{"formula": "orthorhombic PdIr2Y3", "sg": "Cmmm", "case": "Pd(Y) (q = 0) defect (8-fold site), cell size N_atoms = 24", "xc": "r2SCAN+SOC", "DOS within ~0.4 eV of E_F [states/eV per atom]": 0.443}
{"formula": "rhombohedral GeBi2Te4", "sg": "R-3m", "case": "W(Bi) defect, 1 in every 8 substituted", "xc": "DD-r2SCANH", "theoretical widest gap in the density of states around E_F [eV]": 0.512, "theoretical ε(lowest unoccupied) − ε(highest occupied) [eV]": 0.512, "cell spin magnetic moment [μB]": 3, "largest on-site spin moment [μB]": 2.150, "experimental value": "undoped GeBi2Te4 (trigonal, R-3m): band gap = 0.19 eV"}
{"formula": "Sr2Pd3ZnSi4", "sg": "C222", "case": "Ni substituting for Pd (4-fold site), 1 in 9", "xc": "r2SCAN", "cell parameter a [Å]": 6.009, "b [Å]": 6.020, "c [Å]": 10.16, "average distance from the dopant site to its 4 nearest neighbors [Å]": 2.397, "volumetric strain based on volume per atom [%]": -0.957}
{"formula": "monoclinic Cd4Mg2SSe5", "sg": "Pm", "case": "Va(Se) (q = 0) defect (site 5 of 5), cell size N_atoms = 48", "xc": "GW (G0W0 from r2SCAN)", "remark": "doubtful: the step to a band edge, which was taken from another method's bands, may not hold here", "theoretical widest gap in the density of states around E_F [eV]": 2.265, "theoretical ε(lowest unoccupied) − ε(highest occupied) [eV]": 2.265}
{"formula": "WAg2Se4", "case": "vanadium at the tungsten position in a sheet, 1 in every 4 substituted", "xc": "HSE06", "theoretical widest gap in the density of states around E_F [eV]": 1.345, "largest on-site spin moment [μB]": 0.124}
{"formula": "orthorhombic Sn3GaPd4Y2", "sg": "C222", "case": "Pt(Pd) defect (site 2 of 3), 1 in every 12 substituted", "xc": "rev-vdW-DF2", "DOS within ~0.4 eV of E_F [states/eV per atom]": 0.522}
{"formula": "monoclinic Nb2HfC2", "sg": "C2/m", "case": "W(Nb) defect, 1 in every 14 substituted", "xc": "r2SCAN", "cell parameter a [Å]": 5.411, "b [Å]": 9.866, "c [Å]": 3.218, "average distance from the dopant site to its 4 nearest neighbors [Å]": 2.136, "volumetric strain based on volume per atom [%]": -0.598}
{"formula": "YZnRhGe2", "sg": "I-4m2", "case": "(100) surface, 8.0 Å film", "xc": "HSE12s", "remark": "doubtful: it includes the strain energy of another functional's geometry", "surface energy [J m⁻²]": 1.42}
{"formula": "orthorhombic FeSr2BaO5", "sg": "Immm", "xc": "HSE06", "DOS within ~0.2 eV of E_F [states/eV per atom]": 0.241, "spin polarisation in the vicinity of the Fermi level [%]": 100, "largest on-site spin moment [μB]": 3.675}
{"formula": "hexagonal ScRbTe2", "sg": "P63/mmc", "case": "(11-20) facet, 4.3 Å thick film", "xc": "PBEsol", "surface energy [J m⁻²]": 0.27}
{"formula": "CdAt3", "sg": "C2", "xc": "r2SCAN+D3(BJ)", "theoretical widest gap in the density of states around E_F [eV]": 1.754, "theoretical ε(lowest unoccupied) − ε(highest occupied) [eV]": 1.754}
{"formula": "rhombohedral Y5CN4", "sg": "R-3m", "case": "C(i) (q = 0) defect, cell size N_atoms = 30", "xc": "LDA", "DOS within ~0.4 eV of E_F [states/eV per atom]": 0.115}
{"formula": "tetragonal Al2NbTi", "sg": "P4/mmm", "case": "Va(Al) (q = 0) defect, 32-atom simulation cell, with respect to the elemental phases", "xc": "MS0", "remark": "doubtful: it includes the strain energy of another functional's geometry", "energy of formation [eV]": 2.91}
{"formula": "tetragonal Al6TiSc", "sg": "P4/mmm", "case": "Al(Sc) (q = 0) defect, cell size N_atoms = 32", "xc": "r2SCAN", "DOS within ~0.4 eV of E_F [states/eV per atom]": 0.410}
{"formula": "monoclinic InYGeS4", "sg": "P21", "case": "Zr(Y) defect, 1 in every 4 substituted", "xc": "HSE06", "cell parameter a [Å]": 6.465, "b [Å]": 6.658, "c [Å]": 8.691, "average distance from the dopant site to its 7 nearest neighbors [Å]": 2.730, "volumetric strain based on volume per atom [%]": -1.509}
{"formula": "VHf4C5", "case": "film with its surfaces parallel to the (001) planes, thickness ≈ 11 Å, indexed as {100} in the underlying cubic cell", "xc": "PBEsol", "remark": "doubtful", "DOS within ~0.2 eV of E_F [states/eV per atom]": 0.274}
{"formula": "monoclinic Ag2La2O5", "sg": "C2/m", "xc": "r2SCAN", "shortest interatomic distance d_min [Å]": 2.072}
{"formula": "Ba4SnPbBi5", "sg": "Pm", "xc": "HSE06", "formation energy [eV per atom]": -0.74}
{"formula": "hexagonal InNb4C2P", "sg": "P-6m2", "xc": "PBEsol", "bulk modulus B [GPa]": 194}
{"formula": "Fe5CoNi4", "sg": "P4/mmm", "case": "Zn substituting for Fe (site 2 of 3), 10% Zn", "xc": "PBEsol", "DOS within ~0.4 eV of E_F [states/eV per atom]": 0.875, "spin polarisation in the vicinity of the Fermi level [%]": -31.04, "cell spin magnetic moment [μB]": 30.42, "largest on-site spin moment [μB]": 2.615}
{"formula": "hexagonal InRh2Ba", "sg": "P63/mmc", "xc": "PET-OMat-S (machine-learned potential)", "remark": "without LO-TO splitting", "highest Γ-point phonon frequency [cm⁻¹]": 199}
{"formula": "hexagonal Rh3Y2Si", "sg": "P63/mmc", "xc": "HSE06", "DOS within ~0.4 eV of E_F [states/eV per atom]": 0.393}
{"formula": "triclinic Bi2Pd5", "sg": "P-1", "case": "Va(Pd) (q = 0) defect (site 3 of 4), cell size N_atoms = 28", "xc": "PBEsol", "DOS within ~0.4 eV of E_F [states/eV per atom]": 0.494}
{"formula": "rhombohedral CuNi3", "sg": "R-3m", "case": "(11-20) facet, 3.7 Å thick film", "xc": "r2SCAN", "remark": "doubtful: it includes the strain energy of another functional's geometry", "surface energy [J m⁻²]": 2.26}